Calculated properties

With r2SCAN+rVV10, we obtain for MgIn6Cl8 (R-3) a formation energy of -1.2 eV/atom. Calculations on tetragonal Rb2TlPaF8 (I-4m2, tetragonal) with r2SCAN yield a formation energy of -3.4 eV/atom. Calculations on Tl3Cu4USe6 (P21/c) with r2SCAN yield a formation energy of -0.7 eV/atom. Calculations on hexagonal Ba5SrCa5 (P-6m2, hexagonal) with r2SCAN yield a formation energy of 0.1 eV/atom. With r2SCAN, we obtain for CaYCuSe3 (P21/m) a formation energy of -1.7 eV/atom. Calculations on YAg2Zn9 (R-3m) with r2SCAN yield a formation energy of -0.2 eV/atom. With r2SCAN, we obtain for orthorhombic LaY3 (Cmcm, orthorhombic) a formation energy of 0.0 eV/atom. With r2SCAN+rVV10, we obtain for C4H8Br2CdN8 (P21/c) a formation energy of -0.3 eV/atom. Calculations on rhombohedral Ca2Ir3Al (R-3m, rhombohedral) with r2SCAN yield a formation energy of -0.6 eV/atom. Calculations on BaNi2Ge (R-3m) with r2SCAN yield a formation energy of -0.4 eV/atom. Calculations on Sr2PdAl2 (C2/c) with r2SCAN yield a formation energy of -0.5 eV/atom. Calculations on tetragonal ScHf5Fe4 (P4/mmm, tetragonal) with r2SCAN yield a formation energy of -0.1 eV/atom.